crystal  symmetry  system  method  remark  result
Cs2F4V  I4/mmm, no. 139  S_F (next to 1 V), sublattice concentration 1/20  PBEsol  not the ground state  net spin moment of the cell 14 μB; largest spin moment on one atom 2.227 μB
ClH2LuO2  P21/m, no. 11  neutral Va_Lu, 24-atom simulation cell, with respect to the elemental phases  r2SCAN+D3(BJ)-ATM  doubtful: it includes the strain energy of another functional's geometry  formation energy 14.56 eV